DFT results

* AgPtCuAl (Pmmm): PBEsol (remark: doubtful: the cell and its end members may not have kept one structure) ΔH_mix relative to Pt2CuAl (P4/mmm) and Ag2CuAl (P4/mmm) 12.43 meV/atom